{"compound": "Sc32AuSb31", "space_group": "Im-3m", "method": "GGA-PBEsol", "formation energy from the elements [eV atom⁻¹]": -0.68}
{"compound": "beta-Ga2O3", "space_group": "C2/m, No. 12", "method": "GLLB-SC", "computed difference between the direct and fundamental band gaps (GLLB-SC) [eV]": 0.00}